ordered ZnS₀.₈Te₀.₂ in P3m1
functional: TM
remark: doubtful: it includes the strain energy of another functional's geometry
enthalpy of formation: -0.6 eV/atom

Ca₂AsH in P3̄m1
functional: RPA@r2SCAN
enthalpy of formation: -0.7 eV/atom

KNa2AuO2 in Pnnm
functional: DFT-LDA
enthalpy of formation: -1.3 eV/atom

RuPdSi₂ in P4/mmm
functional: RPA@r2SCAN
enthalpy of formation: -0.3 eV/atom

Y₂NaAgS₄ in Pm
functional: DFT (r2SCAN)
enthalpy of formation: -1.8 eV/atom

LaPtIn₃ in I4mm
functional: hybrid DFT (HSE06)
remark: doubtful: it includes the strain energy of another functional's geometry
enthalpy of formation: -0.8 eV/atom

Ru₂Ni₃Ag in P4/mmm
functional: vdW-DF2
remark: doubtful: it includes the strain energy of another functional's geometry
enthalpy of formation: 0.3 eV/atom

ordered In₀.₇₅Al₀.₂₅P₀.₂₅As₀.₇₅ in Cm
functional: optPBE-vdW
enthalpy of formation: -0.3 eV/atom

Ba3In2As4 in C2/c
functional: MACE-MPA-0+D3(BJ) (machine-learned potential)
enthalpy of formation: -0.8 eV/atom

ordered Na₁.₅Li₀.₅Se in P4̄m2
functional: DFT-LDA
enthalpy of formation: -1.1 eV/atom

GeSn₂Te₃ in P3̄m1
functional: DFT-LDA
enthalpy of formation: -0.2 eV/atom

potassium hexafluorostannate in P3̄1m
functional: DFT (PBEsol)
enthalpy of formation: -2.7 eV/atom

Ca₄TiSiO₈ in Cmmm
functional: DFT (PBEsol)
enthalpy of formation: -3.1 eV/atom

Ni₄InSn₇ in Amm2
functional: PET-OMat-S (machine-learned potential)
enthalpy of formation: -0.2 eV/atom

Ti6Nb2VZn3 in Cmmm
functional: DFT (PBEsol)
enthalpy of formation: -0.1 eV/atom

BaPtSb in P6̄m2
functional: BLYP
enthalpy of formation: -1.1 eV/atom

CuSiPS in R3m
functional: RPA@r2SCAN
enthalpy of formation: -0.5 eV/atom

LaSnSbSe₆ in P312
functional: DFT (r2SCAN)
enthalpy of formation: -0.7 eV/atom

Ag₃CuNi₂Sn₂ in Amm2
functional: SevenNet-0 (machine-learned potential)
enthalpy of formation: 0.0 eV/atom

Ag2Zn2AlGaS6 in P1
functional: hybrid DFT (HSE06)
enthalpy of formation: -0.8 eV/atom

HfZrMoIr in P4mm
functional: RPA@r2SCAN
enthalpy of formation: -0.5 eV/atom

Sc3InB4 in Pmmm
functional: MACE-MPA-0 (machine-learned potential)
remark: doubtful: it relaxed to a cell whose proportions differ from the given one's by over 8%
enthalpy of formation: -0.7 eV/atom

LaCuTe₂ in Pmma
functional: hybrid DFT (HSE06)
enthalpy of formation: -1.1 eV/atom

hexagonal magnesium boron nitride
functional: PET-OMat-S (machine-learned potential)
enthalpy of formation: -0.9 eV/atom